Crystal  Case  Theory  Remark  Result
the reaction Ru(EtCp)* + O* → Ru(cyclo[C(CHCH3)CHCHCHCH])* + OH* on Ru(10-11)  -  harmonic transition-state theory on RPBE//rev-vdW-DF2  the barrier may be too low, as DFT didn't follow the whole path  log10 of the forward reaction rate per site in s⁻¹ at unit coverages and 200 °C -0.9; log10 of the forward reaction rate per site in s⁻¹ at unit coverages and 300 °C 1.5; log10 of the forward reaction rate per site in s⁻¹ at unit coverages and 400 °C 3.3; log10 of the reverse rate coefficient in s⁻¹ per surface site at 300 °C, for unit coverages of the reacting species 8.0
acac* + N₂H₄* → Hacac* + NH₂NH* on Mo(110)  Hacac: acetylacetone (enol), acac: acetylacetonate  harmonic transition-state theory on r2SCAN+rVV10//rev-vdW-DF2  the same calculation in rev-vdW-DF2 missed its lab check on barriers; a lower minimum lies just before the saddle  log10 of the forward reaction rate per site in s⁻¹ at unit coverages and 200 °C 4.1; log10 of the forward reaction rate per site in s⁻¹ at unit coverages and 300 °C 5.5; log10 of the forward reaction rate per site in s⁻¹ at unit coverages and 400 °C 6.5